First-principles data

We ran HSE06 on r²SCAN+rVV10 geometries on zinc blende GaN doped with 8.33% B on the cation sites (stress-free, one quasi-random Ga44B4N48 cell) (remark: this method missed its lab check) and found that its calculated energy band gap (counting any defect levels) is 3.30 eV.